Computed values

formula & space group & method & mixing enthalpy with respect to P3m1 SnSi$_3$ and P3m1 CSi$_3$ [meV per atom] \\
\hline
SnCSi$_6$ & Pm & MACE-MPA-0 (machine-learned potential) & 27.11 \\